Computed values

the YNiGe3(100) surface (Cmmm, no. 65) (6.1-Å-thick slab) was studied in HSE06, where its work function φ equals 4.34 eV.

the Cu2RhSe4(001) surface (P2/m, no. 10) (17.1-Å-thick slab) was studied in r²SCAN+D3(BJ)-ATM, where its work function φ equals 5.16 eV.

Within r²SCAN, the Ti5In6(001) surface (Immm, no. 71) (6.6-Å-thick slab) is found to have a work function φ of 4.03 eV.

Within GGA-PBEsol, a (100) film of CaFe2SiP (with a thickness of about 8 Å) is found to have a work function φ of 3.94 eV.

the W3Mo3Al2(10-10) surface (R32, no. 155) (10.1-Å-thick slab) was studied in GGA-PBEsol, where its work function φ equals 4.45 eV.

Within GGA-PBEsol, a (101) film of Y3Rh2Sn (thickness t ≈ 10 Å (ordered-cell indices), Ir substitution at the outermost Rh sites) is found to have a work function φ of 3.44 eV.

the HgSb2(110) surface (I41/amd, no. 141) (6.2-Å-thick slab) was studied in GGA-PBEsol, where its work function φ equals 4.55 eV.

The (100) surface of Ca6ZnGa (I4/mmm) (13.1 Å film) was studied in LDA, where its work function φ equals 2.88 eV.

the Mo2RhNi(110) surface (Pmmm, no. 47) (4.4-Å-thick slab) was studied in LDA, where its work function φ equals 5.17 eV.

the La2NiS(001) surface (Cmcm, no. 63) (6.2-Å-thick slab) was studied in GGA-PBEsol, where its work function φ equals 2.88 eV.

Within r²SCAN-L, the Sc2CoSi2(100) surface (P4/mbm, no. 127) (12.2-Å-thick slab) is found to have a work function φ of 3.45 eV.

the Mg2NiAg(110) surface (P4/mmm, no. 123) (6.5-Å-thick slab) was studied in r²SCAN, where its work function φ equals 3.96 eV.

the Pd4NiIn5(110) surface (P4/mmm, no. 123) (4.5-Å-thick slab) was studied in GGA-PBEsol, where its work function φ equals 4.54 eV.

The (100) surface of Ag7Al (I4/mmm) (4.0 Å film) was studied in HSE06, where its work function φ equals 4.29 eV.

Within rMS-RPBEl, the RhPd5(010) surface (Cmmm, no. 65) (5.8-Å-thick slab) is found to have a work function φ of 4.83 eV.

the Ir3Rh2(110) surface (I4/mmm, no. 139) (7.6-Å-thick slab) was studied in HSE06, where its work function φ equals 5.58 eV.

The (110) surface of Pt (Fm-3m) (9.7 Å film) was studied in HSE06, where its work function φ equals 5.24 eV. Experiment gives it a work function of 5.67 eV (single crystal, (110) face).

Within LDA, the Hf2ZrRhAu2Al3(010) surface (Amm2, no. 38) (17.4-Å-thick slab) is found to have a work function φ of 3.98 eV.

the MgRhNiIn(110) surface (F-43m, no. 216) (8.8-Å-thick slab) was studied in vdW-DF3-opt1, where its work function φ equals 4.52 eV.

Within HSE06, the V6Mo(11-20) surface (R-3, no. 148) (11.1-Å-thick slab) is found to have a work function φ of 4.14 eV.

Within r²SCAN+rVV10, the (10-11) surface of Co3Cu2 (R-3m) (6.4 Å film) is found to have a work function φ of 4.59 eV.

Within HISS, the PdCu8(100) surface (I4/mmm, no. 139) (7.6-Å-thick slab) is found to have a work function φ of 4.24 eV.

Within HSEsol, a (100) film of BaPd2Sb2 (with a thickness of about 7 Å) is found to have a work function φ of 3.89 eV.

Within r²SCAN, the NbW2Mo(110) surface (Fm-3m, no. 225) (6.7-Å-thick slab) is found to have a work function φ of 4.71 eV.

Within r²SCAN, the La3GaO(110) surface (P4/mmm, no. 123) (5.3-Å-thick slab) is found to have a work function φ of 2.72 eV.

Within GGA-PBEsol, the Rh2Co5(11-20) surface (R-3m, no. 166) (3.8-Å-thick slab) is found to have a work function φ of 4.48 eV.

Within HSE06, the Co2Pt2Cu(010) surface (Imm2, no. 44) (7.2-Å-thick slab) is found to have a work function φ of 4.78 eV.

The (100) surface of WCoNi2 (I4/mmm) (7.0 Å film) was studied in r²SCAN (remark: doubtful: the cells may be in different spin or electronic states, so their differences needn't come from the stated change), where its work function φ equals 4.89 eV.

Within r²SCAN, a (110) film of ScHfZn2 (~9 Å thick, outermost Hf replaced by Zr) is found to have a work function φ of 3.94 eV.

The (110) surface of TaCoCuAl (F-43m) (4.2 Å film) was studied in GGA-PBEsol, where its work function φ equals 4.61 eV.

the Ca2GaAl2(010) surface (C2/m, no. 12) (4.5-Å-thick slab) was studied in LDA, where its work function φ equals 3.21 eV.

The (110) surface of VMnAl2 (F-43m) (8.3 Å film) was studied in HSE06 (remark: doubtful), where its work function φ equals 4.36 eV.